First-principles data

- reaction Ta((CH3)3CN)(N(CH3)2)N* → Ta((CH3)3CN)(N(CH3)2)* + N* on N-terminated ε-TaN(10-11): RPBE//rev-vdW-DF2 (remark: this method puts whole depositions too far uphill) ΔrE for separately adsorbed species 0.57 eV
- a-SiO₂ (4.1 F/nm²), etch step (*O)2SiF2 + HF(g) + HF(g) → (*O)SiF3 + *OH + HF(g) (HF breaking the Si-O back bond, with a second HF as the proton's relay), at the Si atom initially bonded to two F (1.56, 1.58 Å) and two O (1.60, 1.61 Å), 1.61 Å bond cleaved, 1.45 nm² surface cell: HSE06-D3(BJ)//r2SCAN+rVV10 with a CCSD(T) cluster correction (remark: not checked against measurements; one patch of a glass that a learned potential made; one site of one small amorphous model; the surface is metastable, as it has a lower form) net energy change from isolated reactants to isolated products -0.31 eV, adsorbed product complex energy with respect to the isolated reactants -0.75 eV, energy required to desorb the volatile reaction product 0.45 eV
- the reaction Ti(N(CH3)2)2(NH)* → Ti(HN(CH3)2)(N(CH3)2)N* on N/Ti-terminated TiN(100): optB88-vdW//rev-vdW-DF2 (remark: this method puts whole depositions too far uphill) ΔrE for separately adsorbed species 0.96 eV
- surface reaction Si₂H₆* → SiH₃SiH₂* + H* on the silicon-terminated (111) face of C54-phase TiSi₂ at an initial CH₃CH(CH₃)O coverage of 4.4 per nm², cell cross-section 1.36 nm^2: RPBE//rev-vdW-DF2 (remark: not checked against measurements; the surface itself rearranges; the layer rearranges into a lower form than its reference; an adsorbed state may be short-lived; the layer rearranges into a higher form than its reference, and a lower one may exist; the layer has a lower arrangement that the search missed; the search may have missed a lower arrangement of the layer) ΔrE for separately adsorbed species 1.60 eV